DFT results

According to DFT-HSE06, ordered Hg₀.₆Zn₀.₄Se in Cm has a computed maximum gap around the Fermi energy of 0.370 eV and a computed electronic gap between occupied and empty levels of 0.370 eV. At the r²SCAN+SOC level, the In_V defect in A15 V₃Sn in Pm-3n (1 out of 24) shows an electronic DOS in a window of about ±0.4 eV centered on the Fermi energy of 0.984 states/eV per atom. At the DFT-r2SCAN level, MgPtAgGa intermetallic in F-43m shows a cell parameter a of 6.323 Å, a density of 10.43 g cm⁻³, a nearest-neighbor distance averaged over all atoms of 2.738 Å and a shortest interatomic distance of 2.738 Å. According to HSE06+D3(BJ), germanium carbide in P2/m has a computed energy gap of 0.39 eV. According to HSE06+D3(BJ), a free-standing 2D crystal of niobium tin sulfide NbSn₂S₆ in R-3 (number of layers: 1) has an electronic DOS in a window of about ±0.2 eV centered on the Fermi energy of 0.208 states/eV per atom. According to DFT-r2SCAN, the O_N defect (site 2 of 2) in Ta₂CN in P-6m2 (8.33% O substitution) has a cell parameter a of 2.989 Å, a cell length c of 23.01 Å, a mean distance between the dopant and its 6 nearest neighbours of 2.282 Å and a ΔV/V (per-atom volumes) of 0.101 %. At the DFT-HSE06 level, the Fe_Si defect in ruthenium silicide Ru₂Si in Pnma (1 out of 8) shows a ΔE_sub of 3.72 eV. At the EAM (force field) level, Co₃NiPt₄ intermetallic in I4/mmm shows a shear sound speed (polycrystalline) of 1.968 km/s and a Θ_D (elastic) of 282.3 K. According to DFT-HSE06, the (001) facet of barium cadmium oxide BaCdO₂ in Pnma (6.0 Å thick) has a computed lowest direct bandgap of 3.063 eV. At the DFT-PBEsol level, the Pb_Cu defect in copper chromium gallium oxide Cu₂CrGaO₄ in C2/m (1 out of 8) shows a ΔE_sub of 1.11 eV. According to DFT-HSE06, a neutral Sb vacancy in FrMnSb in P4/nmm (24-atom cell) has a computed maximum gap around the Fermi energy of 0.400 eV and a computed electronic gap between occupied and empty levels of 0.000 eV. According to DFT-r2SCAN, the V_Te⁰ defect in a sheet of LaTe₂S (32-atom cell, chemical potentials of the pure elements) (remark: doubtful) has an E_form of 0.50 eV. At the DFT-PBEsol level, the Vac_V⁰ defect in strontium bismuth vanadium oxide SrBiVO₅ in P-1 (32-atom supercell) shows a net spin magnetization integrated over the cell of 1 μB and a largest local spin magnetic moment μ_spin of 0.294 μB. According to DFT-r2SCAN, a neutral Cu interstitial in LaPO4 in P6222 (36-atom cell) has a net spin magnetization integrated over the cell of 1 μB and a largest local spin magnetic moment μ_spin of 0.134 μB. At the rev-vdW-DF2 level, a neutral Ta vacancy (next to 8 Ru, 4 Ta and 2 Ti) in TiTaRu2 in Cmmm (24-atom cell, from the pure elements) (remark: doubtful: it includes the strain energy of another functional's geometry) shows an E_form of 1.31 eV. According to HSE06+D3, a sheet of Mg3H4Si2O9 in P31m (1 layer) has a computed lowest direct bandgap of 4.832 eV.